At the r²SCAN level, LaPdSn (#62) shows a ρ_calc of 8.20 g cm⁻³, an E_compound − E_competing phases of 14 meV/atom, an E_coh of 4.74 eV/atom and a DOS at EF of 0.80 per eV per atom.

At the r2SCAN+rVV10 level, RbKCuVTe4 (#13) shows a ρ_calc of 4.63 g cm⁻³, an E_compound − E_competing phases of 22 meV/atom and an E_coh of 3.29 eV/atom.